{"compound": "bare NiSi(010), in the setting Pnma, whose b is the shortest axis", "system": "reaction Ru(tmm)(CO)3 → Ru(tmm)(CO)2* + CO* (Ru(tmm)(CO)3 = tricarbonyl(trimethylenemethane)ruthenium) at a full inhibitor layer of aniline (bound by aniline → C6H6N* + H*; 2.7 per nm²), less one molecule per cell,, 1.13 nm² cell", "method": "rev-vdW-DF2//r2SCAN+rVV10", "remark": "not checked against measurements; other bonds change too; the slab has a lower form", "reaction energy with the products still adsorbed, referenced to the separated reactants [eV]": -1.13}
{"compound": "a-InGaZnO4 obtained at a quenching rate of 270 K ps⁻¹", "system": "In atom (bonded to 6 O at 2.08 to 2.45 Å), pristine, quenched model 5", "method": "HSE06 on r2SCAN geometries", "remark": "such values missed their lab check, which had only other elements; a learned potential made the glass", "nuclear quadrupole interaction constant C_Q(¹¹⁵In) [MHz]": -281}
{"compound": "HfF4(100) with a single HfF4 unit added", "system": "reaction Hf* + 4 F* + 3 SiBr4(g) → HfFBr3(g) + 3 SiFBr3(g) at the added Hf atom (originally bonded to 6 F), lateral cell area of 1.52 nm²", "method": "rev-vdW-DF2//r2SCAN+rVV10", "remark": "r2SCAN+rVV10 missed its lab check on which materials etch", "overall reaction energy per atom removed [eV]": 0.60}
{"compound": "amorphous SiO2 with 1.4 free OH per nm²", "system": "etch step (*O)3SiF + HF(g) → (*O)2SiF2 + *OH (HF breaking the Si-O back bond, with a neighbouring group of the surface as the proton's relay), at the Si that starts bonded to F at 1.58, O at 1.62, O at 1.64 and O at 1.66 Å, whose 1.62 Å bond breaks, 1.45 nm² cell", "method": "RPBE//r2SCAN+rVV10", "remark": "not checked against measurements; one patch of a glass that a learned potential made; one site of one small amorphous model; the surface is metastable, as it has a lower form", "adsorption energy E_ads before reaction (negative = exothermic) [eV]": -0.10, "ΔE_rxn from isolated reactants to product [eV]": -0.47}
{"compound": "bare Cu(111)", "system": "reaction HfCl4 → HfCl3* + Cl* at a full inhibitor layer of pyrrole (bound by pyrrole → C4H4N* + ½ H2; 4.0 per nm²), less one molecule per cell,, 1.48 nm² cell", "method": "r2SCAN+rVV10", "remark": "an unconfirmed saddle; the inhibitors move aside, over an unknown barrier", "partial charge of the reacting Hf atom at the transition state from Bader analysis [e]": 2.27, "partial charge of the reacting Cl atom at the transition state from Bader analysis [e]": -0.61}
{"compound": "the aqueous equilibrium [HfF3(OH)(H2O)2] + HF ⇌ [HfF4(H2O)2] + H2O", "method": "PBE0-D3(BJ)/SMD//B3LYP-D4 with no outer waters", "remark": "not checked against measurements, and ωB97M-V/SMD's mean absolute error on binding constants is 8.1 log units", "log_10 K (25 °C)": 10.2}
{"compound": "GaP", "space_group": "F-43m", "system": "slip by 1/2[1-10] on (111), in the shuffle set", "method": "r2SCAN meta-GGA", "remark": "not checked against measurements", "unstable stacking fault energy γ_usf with relaxation only normal to the slip plane [mJ/m²]": 1587, "u_max/u_slip on the γ-line, with relaxation only perpendicular to the slip plane": 0.5, "ideal shear strength (atoms relaxed only normal to the slip plane) [GPa]": 13.79}
{"compound": "NH2/NH-terminated amorphous Si3N4 (4.3 NH2/nm², 4.3 NH/nm²)", "system": "reaction BuNH2 → C4H11N* (in which the surface's N-Si bond parts; BuNH2 = butylamine), in-plane cell area 1.16 nm², pressure of the gas 10 Pa", "method": "transition-state theory on optB88-vdW//r2SCAN+rVV10", "remark": "r2SCAN+rVV10 missed its lab check on sticking probabilities; its edge-sharing tetrahedra may be unusually reactive; one patch of a glass that a learned potential made; the slab has a lower form", "Arrhenius activation energy at 250 °C, relative to the adsorbed state [eV]": 0.99, "common logarithm of the forward reaction rate coefficient (per second, from the adsorbed state) at 250 °C": 3.7, "log10 of forward reaction events per site per second at 250 °C, disregarding the reverse reaction": -2.5}
{"compound": "rutile-phase TiO2 containing 1 Al in place of Ti and 1 F in place of O per 8 formula units", "system": "film orientation: (101), in-plane lattice: clamped to IrO2, space group: P1, configuration: lowest in energy found", "method": "DFT (PBEsol)", "remark": "not checked against measurements; for one orientation of the dopants", "lowest zone-center optical phonon frequency of the 24-atom cell without LO-TO splitting [cm-1]": 68, "highest Γ-point optical phonon frequency (24-atom cell, without LO-TO splitting) [cm-1]": 818}
{"compound": "reaction H2* → 2 H* on Si-terminated C54-TiSi2(111) precovered with 8.8 Si per nm²", "system": "simulation cell of 1.36 nm² in the surface plane", "method": "rev-vdW-DF2", "remark": "DFT didn't follow the whole path", "stretched H–H distance of the dissociating bond in the transition state [angstrom]": 0.79, "magnitude of the TS imaginary frequency with the slab atoms held fixed [cm-1]": 454, "net Bader charge on the adsorbate in the activated complex [e]": -0.09, "ZPE difference between transition state and initial state [eV]": 0.04}
{"compound": "gas-phase ion-pair formation e⁻ + MoMeCl3 → MoCl3⁻ + CH3⁺ + e⁻", "method": "CCSD(T)//ωB97X-D3(BJ)", "remark": "not checked against measurements", "0 K thermochemical limit for the reaction [eV]": 9.57}
{"compound": "adsorbate-free Ru (0001) facet", "system": "Cl atom (in Cl3MoO; bonded to Mo, and to Ru of the surface) of the adsorbed product of the step MoOCl4 → MoOCl3* + Cl*, θ = 0.99 nm⁻²", "method": "r2SCAN ΔSCF on r2SCAN+rVV10 geometries", "remark": "not checked against measurements; the product may have lower forms", "Cl 2p3/2 XPS chemical shift referenced to Cl bonded to Mo in the free MoOCl4 molecule after addition of the adsorbate-free surface's work function [eV]": -1.81, "ΔBE_initial(Cl 2p3/2) vs. Cl bonded to Mo in MoOCl4(g), with Φ of the adsorbate-free surface added [eV]": 0.52, "screening term in ΔE_B(Cl 2p3/2) relative to Mo-bound Cl in MoOCl4(g), with the adsorbate-free work function φ added to the Fermi-referenced E_B [eV]": -2.33}
{"compound": "bare W(110)", "system": "one impact of a neutral 15 eV Ar atom, incident along the normal, on a line that passes 0.87 Å from W at the top and 0.84 Å from W 2.1 Å below the top, slab at 0 K, at the moment of the greatest force on the projectile", "method": "PBEsol on r2SCAN geometries", "remark": "not checked against measurements; one trajectory, not a mean", "potential energy U, with U = 0 for the slab at rest and the projectile infinitely far away [eV]": 10.09}
{"compound": "a free-standing (001) film of 12 cation layers cut from rutile (P42/mnm) TiO2", "system": "bare", "method": "PBEsol in Quantum ESPRESSO on r2SCAN+rVV10 geometries", "remark": "not checked against measurements", "surface formation energy (mean of both faces) [J/m²]": 1.36}
{"compound": "amorphous InZnO_x (In/Zn = 1/3)", "system": "O atom (bonded to 1 In and 3 Zn; 2.70 Å from the defect) at interstitial H (charge -1; as a hydroxyl; nearest metals Zn at 2.2 Å, Zn at 2.4 Å, Zn at 2.4 Å, Zn at 2.4 Å and Zn at 2.4 Å)", "method": "LAK on r2SCAN geometries", "remark": "such values missed their lab check; a learned potential made the glass; it may ionize in a larger cell; metals trap two of the electrons, and in HSE06 such forms are almost never as stable as charge +1", "NQCC C_Q for ¹⁷O [MHz]": -1.01}
{"compound": "glassy Ga2O3", "system": "O atom (bonded to 3 Ga at 1.84 to 2.25 Å), pristine, quenched model 4", "method": "HSE06 on r2SCAN geometries", "remark": "such values missed their lab check; a learned potential made the glass", "NQCC C_Q for ¹⁷O [MHz]": 6.19}